{"compound": "2H-tin disulfide", "space_group": "#164", "system": "+1% (0001) biaxial strain", "method": "PBEsol+D3(BJ)", "hole mass (harmonic mean over directions) [m_e]": 0.391}
{"compound": "CdTi2", "space_group": "#139", "method": "MACE-MPA-0 (machine-learned potential)", "lowest optical phonon at the zone centre (negative if imaginary) [cm⁻¹]": 106.2}
{"compound": "rock salt calcium sulfide", "space_group": "#225", "system": "-1.5% (001) biaxial strain", "method": "DFT-LDA", "hole mass (harmonic mean over directions) [m_e]": 0.442, "energy relative to the unstrained cell [meV/atom]": 5.469, "mean in-plane stress, positive in tension [GPa]": -2.834}
{"compound": "2H-aluminum nitride", "method": "HSE06@PBE", "theoretical band gap [eV]": 5.5, "lab value": "band gap = 6.2 eV (2H, 300 K)"}